Computed values

* SnSi4Ge5 (I-4m2): DFT-r2SCAN direction-averaged hole mass mh (harmonic mean) 0.140 mₑ
* monoclinic strontium zirconium tin oxide (Sr2ZrSnO6) (C2/m, no. 12): DFT (LDA) (remark: doubtful) direction-averaged hole mass mh (harmonic mean) 2.117 mₑ
* tetragonal rubidium potassium manganese fluoride (RbKMnF4) (I4mm, no. 107), +3% biaxial strain in the (100) plane: DFT-PBE direction-averaged hole mass mh (harmonic mean) 1.314 mₑ, maximum atom-resolved spin moment 4.465 μ_B, strain-induced change in total energy 6.245 meV/atom, ⟨σ∥⟩ (tension positive) 1.960 GPa
* cubic perovskite sodium tantalum oxide, +1% biaxial strain in the (001) plane: DFT (LDA) (remark: doubtful) direction-averaged hole mass mh (harmonic mean) 1.604 mₑ
* hexagonal zinc telluride (P63mc, no. 186): DFT-PBE direction-averaged hole mass mh (harmonic mean) 0.189 mₑ [experimental value: ZnTe (zincblende, F-43m): hole mass = 0.6 m_e]
* perovskite potassium magnesium trifluoride (Pm-3m, no. 221): DFT-r2SCAN (remark: doubtful) direction-averaged hole mass mh (harmonic mean) 2.491 mₑ
* orthorhombic As2 Ga3 P1 (Pmm2, no. 25), +1% biaxial strain in the (100) plane: DFT-PBEsol direction-averaged hole mass mh (harmonic mean) 0.108 mₑ, strain-induced change in total energy 1.760 meV/atom, ⟨σ∥⟩ (tension positive) 1.508 GPa
* AlIn3P4 (P-43m): DFT-PBE direction-averaged hole mass mh (harmonic mean) 0.208 mₑ
* orthorhombic O6 Sb1 Sn2 V1 (Amm2, no. 38): r2SCAN+rVV10 (remark: doubtful) direction-averaged hole mass mh (harmonic mean) 0.521 mₑ
* tetragonal tin zirconium titanium oxide (Sn2ZrTiO6) (P4/mmm, no. 123): DFT-r2SCAN direction-averaged hole mass mh (harmonic mean) 0.374 mₑ
* orthorhombic In2 S1 Se1 (Pmn21, no. 31), -1.6% biaxial strain in the (001) plane: DFT-r2SCAN direction-averaged hole mass mh (harmonic mean) 0.464 mₑ, strain-induced change in total energy 2.504 meV/atom, ⟨σ∥⟩ (tension positive) -0.919 GPa
* cubic Ba2BiTaO6 (Fm-3m), +3% uniaxial strain along [111], other dimensions held: DFT-r2SCAN direction-averaged hole mass mh (harmonic mean) 0.370 mₑ, strain-induced change in total energy 8.050 meV/atom, longitudinal stress in uniaxial tension (+) or compression (−) 5.080 GPa
* BaCaF4 (R-3m), +0.75% biaxial strain in the (11-20) plane: DFT-PBEsol (remark: doubtful) direction-averaged hole mass mh (harmonic mean) 3.524 mₑ
* AlB5N3As3 (C2): GFN1-xTB (tight binding) direction-averaged hole mass mh (harmonic mean) 0.939 mₑ
* Bi4 S3 Te3, two-dimensional (2D) nanosheet: GLLB-SC direction-averaged hole mass mh (harmonic mean) 0.286 mₑ
* rhombohedral Ge1 Si4 (R3m, no. 160), +3% uniaxial strain along [11-20], other dimensions held: DFT-PBE direction-averaged hole mass mh (harmonic mean) 0.200 mₑ
* Sr2HfSnO6 (I4/m): DFT (LDA) (remark: doubtful) direction-averaged hole mass mh (harmonic mean) 2.529 mₑ
* In2Ga2SSe3 (P3m1): PBE+D3(BJ) direction-averaged hole mass mh (harmonic mean) 0.183 mₑ, G_VRH 17.01 GPa, E_VRH 42.61 GPa, C11 75.76 GPa, C12 22.72 GPa
* rhombohedral scandium aluminum nitride (Sc3Al2N5) (R-3m, no. 166), +1.5% shear strain between [1-100] and [0001]: DFT-PBEsol direction-averaged hole mass mh (harmonic mean) 0.442 mₑ, strain-induced change in total energy 1.027 meV/atom, shearing stress 2.189 GPa
* monoclinic Hf1 O8 Si2 Zr1 (Pm, no. 6), on the lattice of HfZrTi2O8: SCAN (remark: doubtful) direction-averaged hole mass mh (harmonic mean) 4.634 mₑ
* rhombohedral titanium platinum nickel germanide (Ti4Pt3NiGe4) (R3m, no. 160), -1.5% biaxial strain in the (0001) plane: DFT-r2SCAN direction-averaged hole mass mh (harmonic mean) 0.737 mₑ, strain-induced change in total energy 7.692 meV/atom, ⟨σ∥⟩ (tension positive) -4.768 GPa
* tetragonal lead nickel tungstate (I4/m, no. 87): mBJ (remark: doubtful) direction-averaged hole mass mh (harmonic mean) 1.074 mₑ
* orthorhombic Ge1 Hf1 O8 Ti2 (Pmm2, no. 25), -3% biaxial strain in the (001) plane, other dimensions held: rVV10 direction-averaged hole mass mh (harmonic mean) 2.042 mₑ, strain-induced change in total energy 29.64 meV/atom, ⟨σ∥⟩ (tension positive) -14.78 GPa
* rhombohedral indium gallium oxide (In3GaO6) (R3, no. 146): RPBE (remark: doubtful) direction-averaged hole mass mh (harmonic mean) 1.755 mₑ